First-principles data

Crystal	Symmetry	System	Method	Remark	Result
AlGaN₂	Cm	-	r²SCAN	-	unit-cell edge length a 11.55 Å; cell parameter along the b axis 3.146 Å; lattice constant c 5.445 Å; crystallographic density D_x 4.746 g cm⁻³; avg. NN distance r_NN 1.902 Å; lattice parameter β (conventional cell) 118.1 deg
Nb	Fddd	P = 9 GPa	r²SCAN	without LO-TO splitting	highest optical phonon frequency at Γ 250 1/cm
IrN2	P21/c	-1.5% uniaxial strain along [100]	r²SCAN	-	calculated direct gap E_g,dir 1.125 eV
InGaPSb	R3m	+3.6% uniaxial strain along [0001], other dimensions held	r²SCAN	-	density of states within about 0.2 eV of the Fermi energy 0.070 states/eV per atom; elastic strain energy 12.54 meV atom⁻¹; σ_uniaxial (tensile > 0) 3.928 GPa
MoY₆O₁₂	R3̄	[112̄0]–[11̄00] shear strain: +4.5%	DD-RSH-CAM+SOC	-	calculated E_gap 4.76 eV
Cs₄SeTe	R3̄m	-	PET-OMat-S (machine-learned potential)	-	lowest Γ-point phonon frequency excluding acoustic modes (imaginary reported as negative) 27.81 1/cm
Ti2Sn	P63/mmc	-3% biaxial strain in the (0001) plane	GGA-PBEsol	-	density of states within about 0.2 eV of the Fermi energy 0.585 states/eV per atom; elastic strain energy 34.62 meV atom⁻¹; average in-plane normal stress (+ tensile, − compressive) -11.16 GPa
Rb2CaCdF6	Fm-3m	-	rev-vdW-DF2	-	ΔH_f -3.05 eV per atom